DFT results

Compound & Symmetry & Theory & Result \\
\hline
tetragonal ScGeO & P4/nmm, #129 & r²SCAN & magnitude of the Ge quadrupole coupling constant 50.7 MHz; highest zero-field quadrupole resonance frequency of the Ge nuclei 8.46 MHz; principal component of the electric field gradient at the oxygen site 0.63 ×10²¹ V/m²; electric field gradient asymmetry η at the oxygen nucleus 0.00; magnitude of the O quadrupole coupling constant 0.389 MHz; highest zero-field quadrupole resonance frequency of the O nuclei 0.117 MHz \\
Ni3CoSe2S2 & Cmm2 & r²SCAN & Fermi-level DOS projected onto Ni 3d orbitals (per eV per Ni atom) 0.76; Fermi-level DOS projected onto Co 3d orbitals (per eV per Co atom) 0.37; Fermi-level DOS projected onto Se 4p orbitals (per eV per Se atom) 0.50; Fermi-level DOS projected onto S 3p orbitals (per eV per S atom) 0.44 \\
tetragonal Sr$_{2}$AgAu$_{3}$Sb$_{4}$ & P$\bar{4}$m2, #115 & r2SCAN+rVV10 & DOS(E$_{F}$) (with SOC) 0.29 per eV per atom \\
matlockite-type NdOCl & - & r²SCAN & shear modulus μ 39.9 GPa; Young's modulus E 103 GPa; Poisson's coefficient ν 0.29; ρ$_{calc}$ 5.82 g cm⁻³; hydrostatic bulk modulus 82.7 GPa; universal anisotropy index A^U 0.51 \\
orthorhombic Pb$_{3}$O(BO$_{3}$)F & Pbcm, #57 & r2SCAN+rVV10 & ΔE$_{hull}$ 4 meV per atom; cohesive energy per atom 5.00 eV atom⁻¹; ρ$_{calc}$ 8.16 g cm⁻³; heat of formation with spin-orbit effects included -1.805 eV atom⁻¹ \\
tetragonal La$_{5}$AgIn$_{4}$ & P4/mmm, #123 & r²SCAN & shear modulus μ 22.1 GPa; Young's modulus E 57.9 GPa; Poisson's coefficient ν 0.31; ρ$_{calc}$ 6.92 g cm⁻³; hydrostatic bulk modulus 49.8 GPa; universal anisotropy index A^U 1.8 \\
orthorhombic Ba$_{5}$Mn$_{5}$O$_{14}$ & Ama2, #40 & r2SCAN+U & VB1–VB2 splitting in the spin channel of the VBM 0.00 eV \\
Sr2PtCu3As4 & P-4m2 & r²SCAN & cell volume per atom 19 Å^3/atom \\